Calculated properties

crystal & symmetry & theory & magnetic moment [μB per atom] & experiment \\
\hline
MnCl2 & R-3m & PBE & 0.00 & - \\
Rh2O3(II)-type ferric oxide & Pbcn & r2SCAN+U & 0.00 & Fe2O3 (maghemite (γ)): saturation moment per atom = 0.486 μB (0 K) \\
LiGa$_{2}$IBr$_{6}$ & P1 & r2SCAN+rVV10 & 0.00 & - \\
NbBe$_{2}$H$_{9}$ & P$\bar{6}$ & r2SCAN & 0.00 & - \\
TaCr$_{2}$C$_{2}$ & Cmcm & r2SCAN & 0.00 & - \\
NaCdSb & Pnma & HSEsol & 0.00 & - \\
TlCuO & I$\bar{4}$ & r2SCAN+rVV10 & 0.00 & - \\
sodium thioantimonate (Na$_{3}$SbS$_{4}$) & Pban & r2SCAN & 0.00 & - \\
CaTa2B6 & P6/mmm & PBE & 0.00 & - \\
Li3Ti5Al8 & P4/mmm & r2SCAN & 0.00 & - \\
CoMo(OH)$_{6}$ & P1 & r2SCAN+U+rVV10 & 0.21 & - \\
Zr$_{2}$Ni$_{2}$AlSb & R3m & r2SCAN & 0.00 & - \\